DFT results

compound & space group & theory & remark & result \\
\hline
Sr$_{2}$AgGa & P4/mmm & DFT (PBEsol) & - & modulus of rigidity (Hill average) 18.34 GPa; aggregate Young's modulus Y (VRH) 46.49 GPa; second-order elastic constant C$_{11}$ 50.73 GPa; second-order elastic constant C$_{12}$ 21.78 GPa; second-order elastic constant C$_{13}$ 26.94 GPa; second-order elastic constant C$_{33}$ 46.97 GPa \\
Ag$_{2}$HfSe$_{3}$ & Imm2 & MACE-MPA-0 (machine-learned potential) & - & modulus of rigidity (Hill average) 8.30 GPa; aggregate Young's modulus Y (VRH) 23.17 GPa; VRH Poisson's ratio 0.395; polycrystalline longitudinal elastic wave velocity v$_{l}$ 2.801 km s⁻¹; isotropic aggregate V$_{S}$ 1.167 km s⁻¹; Debye characteristic temperature from elastic data 128.4 K \\
In$_{4}$Cu$_{4}$BiSb$_{3}$ & P$\bar{4}$3m & MACE-MPA-0 (machine-learned potential) & - & modulus of rigidity (Hill average) 10.13 GPa; aggregate Young's modulus Y (VRH) 28.74 GPa; second-order elastic constant C$_{11}$ 87.08 GPa; second-order elastic constant C$_{12}$ 44.30 GPa; second-order elastic constant C$_{44}$ 5.82 GPa; VRH Poisson's ratio 0.418 \\
HgTl$_{2}$SnI$_{4}$ & C2/m & MACE-MPA-0 (machine-learned potential) & - & modulus of rigidity (Hill average) 5.03 GPa; aggregate Young's modulus Y (VRH) 12.82 GPa; VRH Poisson's ratio 0.274; polycrystalline longitudinal elastic wave velocity v$_{l}$ 1.642 km s⁻¹; isotropic aggregate V$_{S}$ 0.916 km s⁻¹; Debye characteristic temperature from elastic data 86.81 K \\
CaHgBr$_{2}$ & R$\bar{3}$m & DFT-LDA & - & modulus of rigidity (Hill average) 7.22 GPa; aggregate Young's modulus Y (VRH) 18.71 GPa; second-order elastic constant C$_{11}$ 30.22 GPa; second-order elastic constant C$_{12}$ 8.86 GPa; second-order elastic constant C$_{13}$ 9.86 GPa \\
Ba$_{4}$PBr$_{5}$ & Immm & PET-OMat-S (machine-learned potential) & - & modulus of rigidity (Hill average) 9.35 GPa; aggregate Young's modulus Y (VRH) 23.70 GPa; frequency of the highest optical mode at Γ in the computed cell 193.6 cm^-1; VRH Poisson's ratio 0.268; polycrystalline longitudinal elastic wave velocity v$_{l}$ 2.735 km s⁻¹; isotropic aggregate V$_{S}$ 1.539 km s⁻¹ \\
Mn$_{2}$FePb & P4/mmm & hybrid DFT (HSE06) & doubtful & modulus of rigidity (Hill average) 36.63 GPa; aggregate Young's modulus Y (VRH) 93.56 GPa; second-order elastic constant C$_{11}$ 114.8 GPa; second-order elastic constant C$_{12}$ 39.32 GPa; second-order elastic constant C$_{13}$ 47.37 GPa; second-order elastic constant C$_{33}$ 135.3 GPa \\
NaAcPb2Se4 & I4/mmm & MACE-MPA-0 (machine-learned potential) & - & modulus of rigidity (Hill average) 21.48 GPa; aggregate Young's modulus Y (VRH) 54.94 GPa; second-order elastic constant C$_{11}$ 102.6 GPa; second-order elastic constant C$_{12}$ 17.43 GPa; second-order elastic constant C$_{13}$ 16.20 GPa; second-order elastic constant C$_{33}$ 72.81 GPa \\
Ti2TaNbRu4 & P4/mmm & MACE-MPA-0 (machine-learned potential) & - & modulus of rigidity (Hill average) 53.50 GPa; aggregate Young's modulus Y (VRH) 148.0 GPa; second-order elastic constant C$_{11}$ 285.1 GPa; second-order elastic constant C$_{12}$ 162.4 GPa; second-order elastic constant C$_{13}$ 181.3 GPa; second-order elastic constant C$_{33}$ 272.8 GPa \\
BaCd$_{5}$ & P6/mmm & PET-OMat-S (machine-learned potential) & - & modulus of rigidity (Hill average) 10.62 GPa; aggregate Young's modulus Y (VRH) 28.82 GPa; second-order elastic constant C$_{11}$ 48.44 GPa; second-order elastic constant C$_{12}$ 30.14 GPa; second-order elastic constant C$_{13}$ 28.22 GPa; second-order elastic constant C$_{33}$ 36.93 GPa \\
CdZn$_{3}$TeSe$_{3}$ & Pm & Stillinger-Weber (force field) & - & modulus of rigidity (Hill average) 30.97 GPa; aggregate Young's modulus Y (VRH) 80.37 GPa; frequency of the highest optical mode at Γ in the computed cell 320.6 cm^-1; mixing enthalpy with respect to Pmm2 CdZn$_{3}$Se$_{4}$ and Pmm2 CdZn$_{3}$Te$_{4}$ 14.31 meV atom⁻¹; VRH Poisson's ratio 0.298; polycrystalline longitudinal elastic wave velocity v$_{l}$ 4.419 km s⁻¹ \\
Rh$_{2}$InSn$_{3}$ & Fmm2 & MACE-MPA-0 (machine-learned potential) & - & modulus of rigidity (Hill average) 43.75 GPa; aggregate Young's modulus Y (VRH) 114.6 GPa; frequency of the highest optical mode at Γ in the computed cell 164.6 cm^-1; mixing enthalpy with respect to I4/mcm RhSn$_{2}$ and I4/mcm RhIn$_{2}$ 6.731 meV atom⁻¹; VRH Poisson's ratio 0.310; polycrystalline longitudinal elastic wave velocity v$_{l}$ 4.126 km s⁻¹ \\